First-principles data

## cubic PtCu2 intermetallic (Fm-3m, No. 225)
PET-OMAD-S (machine-learned potential) results
volume per atom: 15.6 A^3/atom